formula & system & method & remark & result \\
\hline
decomposition of surface-bound CH3CH2OH to surface-bound CH3CHOH and H on Ru(0001) with 9.8 coadsorbed O atoms per nm² & A = 1.02 nm² & rev-vdW-DF2 & this method missed its lab check on clean surfaces' barriers; the barrier may be too high, as the path starts above the reactants' lowest state; any barrier to entering the layer is left out & saddle-point energy with respect to the gaseous reactant 0.03 eV \\
the reaction Ir(cod)(Cp)* → Ir(cod)* + (Cp)* on Ir(111) precovered with 5.6 CO per nm² & 1.61 nm² cell, cod: 1,5-cyclooctadiene & r²SCAN+rVV10//rev-vdW-DF2 & the same calculation in rev-vdW-DF2 missed its lab check on clean surfaces' barriers; the path may rise further; any barrier to entering the layer is left out; only an estimate, as no saddle converged & saddle-point energy with respect to the gaseous reactant -0.97 eV \\
the reaction MoO2I2* → MoOI2* + O* on Mo(321) precovered with 5.4 I per nm² & 1.11 nm² cell & RPBE//rev-vdW-DF2 & the barrier may be far too high, as the path may not begin at the reactant's lowest pose & saddle-point energy with respect to the gaseous reactant -0.41 eV; ΔΔE_TS (covered − clean, each vs. gas phase) 4.32 eV \\
CH3CH2I* dissociation into CH3CHI* + H* on the Rh(111) surface at an acac coverage of 1.9 nm⁻² & 1.57 nm² cell, acac: acetylacetonate & rev-vdW-DF2 & this method missed its lab check on clean surfaces' barriers; any barrier to entering the layer is left out & saddle-point energy with respect to the gaseous reactant -0.40 eV \\